Calculated properties

Co2NiSi6 (Cmcm)
functional: GFN1-xTB (tight binding)
E − E(I4/mmm ordering): -1.751 meV per atom